First-principles data

When tetragonal LaNaCs₂Br₄Cl₂ (I4/mmm) is calculated with PBEsol+D3(BJ) (remark: doubtful: the cell and its end members may not have kept one structure), the mixing enthalpy with respect to I4/mmm Cs₂NaLaCl₆ and I4/mmm Cs₂NaLaBr₆ is 1.119 meV/atom.